Calculated properties

PBEsol predicts that ordered AgAl0.5Ga0.5S0.5Te1.5 [P1, triclinic] (remark: doubtful) has a static dielectric constant of 12.
r2SCAN+D3(BJ) gives the (010) surface of MgCd2Zn2S5 [Imm2] (7.9 Å film) (remark: doubtful: it includes the strain energy of another functional's geometry) a surface energy of 0.6 J/m2.
r²SCAN gives a neutral vacancy on the Ag sublattice (site 3 of 5) in Ag12Zn3Ga [P4/mmm, tetragonal] (32-site supercell, all Δμ = 0 relative to the elemental phases) a formation energy of 0.6 eV.
MS-B86bl predicts that a neutral Rh-on-As antisite defect in BaFeRhAs2 [I-4m2, tetragonal] (supercell of 25 atoms) has a spin polarisation near the Fermi level of 1.57 % and a largest spin moment on one atom of 2.734 μB.
r2SCAN+rVV10+SOC predicts that a substitutional Ga impurity at the Cd site (site 2 of 2) in MgCd2Te3 [Cc, monoclinic] (1 of 12 replaced) (remark: doubtful: it includes the strain energy of another functional's geometry) has a substitution energy of 1.2 eV.
HSE06 gives the (110) surface of Ba3Mg4La [P4/mmm] (5.9 Å film) a density of states within about 0.2 eV of the Fermi level of 1.046 states/eV per atom.
MACE-MPA-0 (machine-learned potential) gives AgCu5 [P4/mmm, tetragonal] an elastic constant C44 of 69.43 GPa, a Poisson's ratio (Hill average) of 0.345, a longitudinal speed of sound in a polycrystal of 4.403 km/s, a transverse speed of sound in a polycrystal of 2.139 km/s and an elastic Debye temperature of 303.8 K.
r2SCAN+SOC gives a neutral Ta-on-vanadium antisite defect in ZrTaV2Ge2 [P4mm, tetragonal] (24-site supercell, all Δμ = 0 relative to the elemental phases) a formation energy of 0.4 eV.